Simulation summary

formula, symmetry, system, theory, lowest zone-center optical phonon frequency (negative if imaginary) [cm-1]
ordered Sr₀.₅Ca₀.₅Br, "R3̄m, no. 166", -1.5% uniaxial deformation along [11̄00], HSE06 hybrid DFT, 24.87